First-principles data

r²SCAN predicts that neutral Al on the As site (site 2 of 4) in triclinic In5AlAs4Sb2 (space group P1) (supercell of 24 atoms) has an average outward relaxation of the first-neighbor shell around the defect of 0.014 Å and a maximum host-atom displacement of 0.103 Å.
r²SCAN gives a neutral Pd vacancy (site 2 of 3) in orthorhombic Y4Pd3Ge (space group Pmm2) (supercell of 32 atoms) an average outward relaxation of the first-neighbor shell around the defect of -0.003 Å and a maximum host-atom displacement of 0.113 Å.
r²SCAN predicts that neutral Co on the Sn site in trigonal Zr3CoAl3Sn2 (space group P31m) (supercell of 27 atoms) has an average outward relaxation of the first-neighbor shell around the defect of -0.191 Å and a maximum host-atom displacement of 0.219 Å.
r²SCAN predicts that a neutral Sc vacancy (4-fold site) in cubic Sc5CuS8 (space group F-43m) (supercell of 28 atoms) has an average outward relaxation of the first-neighbor shell around the defect of -0.009 Å and a maximum host-atom displacement of 0.145 Å.